Simulation summary

Crystal  Symmetry  System  Method  Result  experiment
rhombohedral Mg3Hg4Se2Te5  No. 160  -  PET-OMat-S (machine-learned potential)  mean atomic volume 34 A^3/atom  -
monoclinic MgCrF5  No. 15  parallel spin alignment  DFT-HSE06  highest spin moment of any atom 2.853 Bohr magnetons  -
cubic UGe3  No. 221  -  DFT-PBEsol  lattice parameter a 4.140 Å; crystal density 10.67 g/cm^3; ⟨dNN⟩ 2.928 Å  a = 4.196 Å (Cu3Au type), density 10.245 g/cm³ (Cu3Au type, X-ray)
monoclinic Cu2CdSiS2Se2  No. 5  -  DFT (LDA)  mh* (harmonic average over directions) 0.301 m0  -